InAlP2 in P-4m2, Cu on In's site by HSE06 (remark: this method missed its lab check on levels) → emission width at 300 K (electron capture at charge -1) 0.24 eV